Compound & Symmetry & Theory & Remark & Result \\
\hline
Ga3AsSe3 & Cm & HSE06 + spin-orbit coupling & - & electrical conductivity per relaxation time σ/τ of the undoped material in its most conductive direction at 900 K 0.0036 ×10¹⁸ per Ω m s; intrinsic conductivity per relaxation time σ/τ at 900 K along the second most conductive axis 0.0024 ×10¹⁸ per Ω m s; undoped electrical conductivity over relaxation time along the third principal axis at 900 K 0.0012 ×10¹⁸ per Ω m s \\
Ba$_{2}$GeS$_{2}$Te$_{2}$ & P2$_{1}$/m & r²SCAN + spin-orbit coupling & The undoped crystal's own electrons and holes change the coefficient by 10 μV/K or more up to 10¹⁸ per cm³ at 900 K, and the second set's often at heavier doping and lower temperature too. Those values hang on the gap, and on giving electrons and holes the same relaxation time. r2SCAN usually makes a gap too narrow. HSE06 gives these bands a gap of 1.49 eV & intrinsic electrical conductivity divided by the relaxation time at 600 K 0.00012 ×10¹⁸ per Ω m s; intrinsic electrical conductivity divided by the relaxation time at 900 K 0.0075 ×10¹⁸ per Ω m s \\